Calculated properties

YCuAl2 in C2/m
functional: r²SCAN
lattice parameter a: 9.432 Å
unit-cell edge length b: 5.445 Å
c lattice constant: 8.939 Å

Y2SnN in P6_3/mmc, O-on-N substitution (O_N), 1-in-8 replacement
functional: PBEsol
ΔE_sub: -2.24 eV

FeMnPtPd2Ni3 in Pm
functional: MACE-MPA-0 (machine-learned potential)
polycrystalline shear wave velocity: 2.615 km s⁻¹
Debye temperature from elastic constants: 366.7 K

Y2MnSe4 in I4_1/amd, Fe-on-Mn substitution (Fe_Mn), 1-in-4 replacement
functional: r²SCAN
ΔE_sub: 1.62 eV

HfO2 in Pbcn
functional: HSE06
threshold energy for strong absorption (10 per micrometer): 7.022 eV
spectral reflectance at 589 nm: 11.34 %
n at 589 nm: 2.015
k (589 nm): 0.000
n at 193 nm: 2.549
k (193 nm): 0.001
measured: HfO2 (phase not stated): refractive index = 1.95 (infrared)

RbHS in R3m, Cs-on-Rb substitution (Cs_Rb), 1-in-12 replacement
functional: PET-MAD-S 1.6+D3(BJ) (machine-learned potential)
ΔE_sub: 0.01 eV

Ti2TaGe (1 1 0) in P4/mmm, 4.7 Å slab
functional: HSE12+SOC
calculated band gap E_g: 0.00 eV

ZrTiGe2Te2 in P4mm, neutral Ge vacancy, 24-atom cell, from the pure elements
functional: HSE06
remark: doubtful: it includes the strain energy of another functional's geometry
formation enthalpy: 1.69 eV

Ti2WRh in P4/mmm, (110) surface, 6.6 Å film
functional: PET-OMat-S (machine-learned potential)
surface energy γ: 2.34 J m-2

GaAl5N6 in Amm2, neutral N monovacancy (V_N) (site 5 of 6), pure-element reservoirs, 48-atom supercell
functional: PBEsol
formation enthalpy: 5.49 eV

Mg8Au3Bi2 (0 1 0) in Cmmm, 7.3 Å slab
functional: HSE06
calculated band gap E_g: 0.00 eV

Au4GaSnSb2 (1 0 0) in I4/mmm, 8.4 Å slab
functional: PET-MAD-S 1.6 (machine-learned potential)
surface energy γ: 0.36 J m-2